DFT results

Ru diffusing by the vacancy mechanism in cubic hafnium nitride (Fm-3m, cubic) (on N's site, paired with a vacancy of N) was studied in PBEsol on r2SCAN geometries (remark: the same calculation in r2SCAN missed its lab check), where its Q at fixed vacancy concentration equals 3.11 eV.
monoclinic hafnia (P2_1/c, monoclinic) (baddeleyite structure, axes a < b < c, β = 100°, in tension along [101], other stresses relaxed) was studied in r2SCAN, where its transverse strain perpendicular to the loading direction and to [010] at 1% tensile strain equals -0.2 %, its transverse strain perpendicular to the loading direction and to [010] at 2.5% tensile strain equals -0.6 %, its transverse strain perpendicular to the loading direction and to [010] at 3.8% tensile strain equals -0.8 %, its transverse strain perpendicular to the loading direction and to [010] at 4.4% tensile strain equals -1.0 %, its transverse strain perpendicular to the loading direction and to [010] at 5% tensile strain equals -1.2 % and its transverse strain perpendicular to the loading direction and to [010] at 5.6% tensile strain equals -1.3 %.
Within CCSD(T)//ωB97X-D3(BJ), the formation of MoCl3 and CO2 from MoOCl3 and CO by gas-phase O-atom transfer (remark: the same calculation in ωB97M-V missed its lab check on activation energies; its basis overbinds saddles with such heavy atoms, so the barrier is probably too low) is found to have an activation enthalpy ΔH‡ at 298 K for the doublet pathway from isolated reactants of 150.8 kJ mol⁻¹.
Within r2SCAN, monoclinic (P21/c) Hf0.5Zr0.5O2 with Y on 12.5% of the cation sites and compensating vacancies on 3.12% of the O sites (clamped to the polar phase's (001) plane at -2% biaxial strain, in its own lowest orientation, one quasi-random Hf14Zr14Y4O62 cell) (remark: not checked against measurements) is found to have a shortest pseudocubic lattice parameter of 4.988 Å, an intermediate axis length of the pseudocubic unit cell of 5.167 Å and a max(apc, bpc, cpc) of 5.417 Å.
Within rev-vdW-DF2, atomic oxygen adsorbed on molybdenum (110) with chlorine preadsorbed at 5.3 atoms/nm² (1.12 nm² cell) is found to have a net adsorbate charge (Bader partitioning of the electron density) of -1.04 e, a work function change upon adsorption, ΔΦ of 0.08 eV and a highest-frequency harmonic mode of the adsorbate of 532 1/cm.
The reaction O-H* + BBr3 → O-BBr2* + HBr (first ligand exchange) on α-cristobalite SiO2(101) with 4.9 single silanols per nm² (1.63 nm² cell) was studied in transition-state theory on rev-vdW-DF2//r2SCAN+rVV10 (remark: r2SCAN+rVV10 missed its lab check on barriers), where its log10 of the reaction rate per free site in s⁻¹ from the gas at 1 Torr and 200 °C equals 4.1, its log10 of the reaction rate per free site in s⁻¹ from the gas at 1 Torr and 300 °C equals 3.4, its log10 of the reaction rate per free site in s⁻¹ from the gas at 1 Torr and 400 °C equals 2.9, its log10(k/s⁻¹) from the adsorbed state at 100 °C equals 9.5, its log10(k/s⁻¹) from the adsorbed state at 200 °C equals 10.1 and its log10(k/s⁻¹) from the adsorbed state at 300 °C equals 10.5.
Within detailed balance with unit sticking on optB88-vdW//rev-vdW-DF2, Al(N(CH3)2)2(acac)(ads) on RhAl(110) (Al/Rh termination) (acac: acetylacetonate) (remark: the same calculation in rev-vdW-DF2 missed its lab check on binding energies) is found to have a common logarithm of the desorption rate coefficient k_des in s⁻¹ at 200 °C of -1.9, a common logarithm of the desorption rate coefficient k_des in s⁻¹ at 300 °C of 2.3 and a common logarithm of the desorption rate coefficient k_des in s⁻¹ at 400 °C of 5.3.
Within HSE06 on r2SCAN geometries, an In atom (neighbours O at 2.02, 2.03, 2.15, 2.32 and 2.42 Å; nearest metal In at 3.12 Å; 2.77 Å from the defect) at an O vacancy (charge +1; the missing O was bonded to 3 In and 1 Ga; nearest metals In at 2.1 Å, In at 2.3 Å, Ga at 2.7 Å, In at 2.8 Å and In at 3.6 Å) in amorphous InGaZnO4 (cooled at 270 K/ps) (remark: a learned potential made the glass; it may ionize in a larger cell; this form is never the stable one in HSE06) is found to have a s-projected atomic spin population (PAW sphere) of 0.008 electrons, a np↑ − np↓ within the atomic PAW sphere of -0.001 electrons and a nd↑ − nd↓ in the atom's PAW sphere of 0.000 electrons.
Within DD-PBE0 on HSE06 geometries, Cu on Ti's site in anatase TiO2 (I41/amd) (charge -2, spin 1/2, about C2v symmetry, nucleus: Ti with 6 O at 1.86 to 2.01 Å, 3.71 Å from the atom with the most spin, mean of 2 alike) (remark: hardly checked against measurements for such a metal) is found to have a ⁴⁷Ti Fermi contact term a_iso of -1.21 MHz and an axial component of the ⁴⁷Ti hyperfine tensor, (A∥ − a_iso)/2 of -0.43 MHz.
The silicon recoil atom in cubic ordered Si0.5Ge0.5 (F-43m, cubic) (bonded to 4 Ge, 144-atom cell at 0 K, kicked along [0.34 0.92 -1], 49° from pointing at a bonded neighbour, on a line that passes 1.0 Å from the Si atom 3.8 Å ahead, one trajectory after a recoil of 10.9 eV) was studied in r2SCAN molecular dynamics, where its PE at 37.45 fs, referenced to the perfect lattice equals 6.47 eV, its PE at 55.83 fs, referenced to the perfect lattice equals 8.39 eV, its PE at 82.5 fs, referenced to the perfect lattice equals 8.90 eV, its PE at 122.25 fs, referenced to the perfect lattice equals 9.31 eV, its PE at 186.83 fs, referenced to the perfect lattice equals 8.84 eV and its PE at 276.26 fs, referenced to the perfect lattice equals 8.29 eV.
N in an interstitial position next to a C self-interstitial (N_i–C_i) in 4H-silicon carbide (4H polytype, charge +1, on the Si site with 4 C at 1.89 to 1.90 Å and the C site with 4 Si at 1.88 to 1.90 Å, atom: N with 1 C at 1.43 Å and 3 Si at 1.82 to 1.89 Å, part of the defect) was studied in r2SCAN, where its ground-state Bader charge of N equals -2.02 e.
polar o-HfO2 co-doped on the cation sublattice with Y (6.25%) and Nb (6.25%) ((001) film at 0% biaxial strain, one quasi-random Hf28Y2Nb2O64 cell) was studied in r2SCAN+rVV10, where its mean Born charge of yttrium equals 4.01 e, its mean Born charge of hafnium equals 5.23 e, its mean Born charge of niobium equals 6.16 e and its mean Born charge of oxygen equals -2.60 e.
A Ge-site vacancy (VGe) in rutile germania (charge -2, spin 1, about Ci symmetry, nucleus: O with 2 Ge at 1.77 to 1.78 Å, 2.77 Å from the atom with the most spin, mean of 2 alike) was studied in HSE06, where its a_iso(¹⁷O) equals -3.59 MHz, its ¹⁷O anisotropic hfi parameter (A∥ − a)/2 equals -1.65 MHz, its integrated spin magnetization in the atom's Voronoi volume equals 0.018 electrons, its s-projected spin magnetization within the atom's PAW sphere equals 0.001 electrons and its Np↑ − Np↓ in the atom's PAW sphere equals 0.017 electrons.
Within optB88-vdW//r2SCAN+rVV10, the reaction CoCp(CO)2 → Co(C5H5)(CO)* + CO* (CoCp(CO)2 = dicarbonyl(cyclopentadienyl)cobalt) at a full inhibitor layer of butanethiol (bound by BuSH → C4H9S* + ½ H2; 5.7 per nm²) on bare ruthenium(0001) (1.57 nm² cell) (remark: not checked against measurements; a spectator ligand has slipped on or left its metal; the inhibitors move aside, over an unknown barrier) is found to have a final-state energy with products adsorbed, relative to reactants at infinite separation of 2.01 eV.
Within ωB97M-V//ωB97X-D3(BJ), the gas-phase dissociative electron attachment e⁻ + SiPhCl2 → SiCl2⁻ + Ph (remark: not checked against measurements) is found to have a 0 K thermochemical limit for the reaction of 1.26 eV.
A substitutional Sn impurity next to a substitutional O impurity (SnC–OC) in diamond (carbon) (charge -2, atom: Sn with 1 O at 1.82 Å and 7 C at 1.93 to 2.55 Å, part of the defect) was studied in HSE06 ΔSCF on r2SCAN geometries (remark: such values missed their lab check, which had only other elements), where its Sn 3d core-level binding energy shift relative to substitutional Sn on the C site in charge state 0 equals -2.48 eV.
Within rev-vdW-DF2//r2SCAN+rVV10, H2O2 on Si(100)-(2×1) bearing an OH–H pair on every dimer in the same-side (non-alternating) arrangement along the row (coverage 0.85 per nm², reacted: split into 2 × OH (on Si), 1 O-O bond opened) (remark: not checked against measurements; other products may be lower) is found to have a reactive chemisorption energy, gas-phase reference (negative = exothermic) of -5.86 eV.
the gas-phase dissociative ionization e⁻ + BHBr2 → BHBr⁺ + Br + 2 e⁻ was studied in PBE0-D3(BJ)//ωB97X-D3(BJ) (remark: not checked against measurements), where its 0 K thermochemical limit for the reaction equals 11.97 eV.
Within RPBE//rev-vdW-DF2, the reaction Mo((CH3)3CN)2N* → Mo((CH3)3CN)N* + (CH3)3CN* on Mo/N-terminated β-Mo2N(001) (remark: the program warned about an electronic state; the saddle has no imaginary mode on a rigid slab) is found to have a forward activation barrier from the adsorbed reactant of 1.19 eV.
tetragonal (P42/nmc) HfO2 with Al on 6.25% of the cation sites and compensating vacancies on 1.56% of the O sites (clamped to the polar phase's (001) plane at +1% biaxial strain, in its own lowest orientation, one quasi-random Hf30Al2O63 cell) was studied in HSE06 on r2SCAN+rVV10 geometries (remark: not checked against measurements; the tetragonal cell is distorted, and is tetragonal only on average), where its calculated Eg (counting any defect levels) equals 5.90 eV.
Within transition-state theory on optB88-vdW//r2SCAN+rVV10, the reaction N-H* + Hf(NMe2)4 → N-Hf(NMe2)3* + HNMe2 (Hf(NMe2)4 = tetrakis(dimethylamido)hafnium) at a full inhibitor layer of butanoic acid (bound by nPrCOOH + NH2* → C4H7O2* + NH3; 4.3 per nm²) on amorphous Si3N4 with 4.3×10¹⁴ cm⁻² NH2 and 4.3×10¹⁴ cm⁻² NH (1.16 nm² cell, gas at 10 Pa) (remark: not checked against measurements; from a constrained structure, not a true saddle; its edge-sharing tetrahedra may be unusually reactive; one patch of a glass that a learned potential made; the final products' energy is unknown; the slab has a lower form; with estimated vibrations) is found to have a log10 of the net rate per site in s⁻¹ at 150 °C, ignoring competing reactions of -56.4, a log10 of the net rate per site in s⁻¹ at 250 °C, ignoring competing reactions of -46.9 and a log10 of the net rate per site in s⁻¹ at 350 °C, ignoring competing reactions of -40.4.
Within transition-state theory on optB88-vdW//r2SCAN+rVV10, butanethiol adsorbed on hydroxylated w-ZnO(0001) with 5.6 bridging OH nm⁻² (1.08 nm² cell, gas at 10 Pa) (remark: not checked against measurements; includes a rearrangement of the surface; the polar slab has an unscreened field) is found to have a log10 θ_mol,eq (fractional, non-reactive) at 250 °C of -5.6.
the gas-phase reaction Zr(NH2)(NMe2)3 → Zr(NH2)(NMe2)2 + NMe2 was studied in ωB97M(2)//PBE0-D3(BJ) (remark: not checked against measurements), where its bond dissociation enthalpy, ΔH_298 equals 366.3 kJ mol⁻¹.
an isolated system of one neutral nitrogen atom and one neutral potassium atom (lowest electronic state found, relative to the separate atoms) was studied in scalar-relativistic Hartree-Fock (remark: not checked against measurements), where its energy relative to the separated atoms at R = 0.1 Å equals 9902.4 eV, its energy relative to the separated atoms at R = 0.125 Å equals 6965.0 eV, its energy relative to the separated atoms at R = 0.15 Å equals 5153.4 eV, its energy relative to the separated atoms at R = 0.2 Å equals 3072.3 eV, its energy relative to the separated atoms at R = 0.25 Å equals 1947.5 eV and its energy relative to the separated atoms at R = 0.3 Å equals 1293.8 eV.